Crystal; Symmetry; System; Theory; Remark; Result
Co1 Mo1 O6 Te1(0 1 3) surface; #18; terminated by a half layer of O over a half layer of Te, O (out of CoO₂), a half layer of O, Mo, O, O, a half layer of O, CoO (out of CoO₂), a half layer of Te, CoO₂, a half layer of O and Mo, from the bulk band edges; DFT-HSE06; -; valence band maximum below the vacuum level 7.0 eV
Cd3 Se4 Zn1; #215; point defect Li_Cd, in the growth that favours it most; r2SCAN+rVV10 with HSE06 band edges; further charges may be stable; "energy of formation for net charge +1 with the electron chemical potential at the VBM 1.38 eV; energy of formation for net charge 0 with the electron chemical potential at the VBM 1.03 eV; energy of formation for net charge -1 with the electron chemical potential at the VBM 1.16 eV"
baddeleyite (ZrO₂); -; point defect Liᵢ; r2SCAN with HSE06 band edges; -; "unpaired electron number in the q = +1 state 0.00; unpaired electron number in the q = 0 state 1"
LiNbO3-type MgTiO₃; -; point defect Li_Mg; r2SCAN with HSE06 band edges; -; "unpaired electron number in the q = +3 state 0.00; unpaired electron number in the q = +2 state 1; unpaired electron number in the q = +1 state 0.00; unpaired electron number in the q = 0 state 1; unpaired electron number in the q = -1 state 0.00"
Al4 Cu1 Ga1 Se8(1 0 1) surface; #111; terminated by 2 Se over 2 Al; DFT-r2SCAN; -; specific surface energy 0.6 J m⁻²
ZnNiPdF6; P-31c; (10-10) surface, ending in ZnF2 (out of ZnNiF4) over NiF2 (out of ZnNiF4) and Pd2F4; r2SCAN+U; -; "Δz of surface F (positive away from the slab center) -0.04 angstrom; Δz of surface Zn (positive away from the slab center) -0.34 angstrom"
Sr3Al3Ge2SbO14; P321; Mg on Al's site; r2SCAN with HSE06 band edges; further charges may be stable; spectral width of the emission at room temperature (e⁻ capture, initial q = 0) 0.71 eV
As1 Mg1 P1 Si1; #9; point defect Nb_Si; DD-RSH-CAM; -; "(0/+1) thermodynamic transition level above the valence band edge 0.80 eV; (0/+1) thermodynamic transition level below the conduction band edge 1.21 eV; (−1/0) thermodynamic transition level above the valence band edge 1.74 eV; (−1/0) thermodynamic transition level below the conduction band edge 0.27 eV"